{"compound": "CrCo7", "space_group": "P4/mmm, no. 123", "method": "r²SCAN", "D(E) averaged from about 0.2 eV below to about 0.2 eV above EF [states/eV per atom]": 0.868, "spin polarization P close to the Fermi level [%]": 4.29}
{"compound": "ordered W0.5Mo0.5PSb", "space_group": "Cm, no. 8", "system": "under biaxial strain of +2.4% in the (001) plane", "method": "r²SCAN", "D(E) averaged from about 0.2 eV below to about 0.2 eV above EF [states/eV per atom]": 0.215, "elastic strain energy [meV per atom]": 17.56, "mean in-plane stress σ∥ (positive = tensile) [GPa]": 6.362}
{"compound": "Cu2SnTe3", "space_group": "Imm2, no. 44", "system": "+1.5% equibiaxial strain in (010), other strain components zero", "method": "optB88-vdW", "D(E) averaged from about 0.2 eV below to about 0.2 eV above EF [states/eV per atom]": 0.245, "elastic strain energy [meV per atom]": 4.601, "mean in-plane stress σ∥ (positive = tensile) [GPa]": 1.449}
{"compound": "LaPtPb2Si", "space_group": "I4mm, no. 107", "system": "-2.4% axial strain in the [110] direction", "method": "HSE", "D(E) averaged from about 0.2 eV below to about 0.2 eV above EF [states/eV per atom]": 0.266}